First-principles data

| formula | symmetry | system | theory | remark | result |
|---|---|---|---|---|---|
| ordered Mg0.5Hg0.5Te | R3m | neutral Te vacancy (next to 1 Hg and 3 Mg), 28-atom simulation cell, with respect to the elemental phases | LAK | doubtful: it includes the strain energy of another functional's geometry | formation energy 1.64 eV |
| CuRhF8 | Imm2 | - | LDA | - | net magnetic moment 0.19 μB per atom |